{"compound": "As2 Bi1 P1 Se2 Te4", "space_group": "Pm, no. 6", "method": "r2SCAN+rVV10", "enthalpy of formation [eV/atom]": -0.02}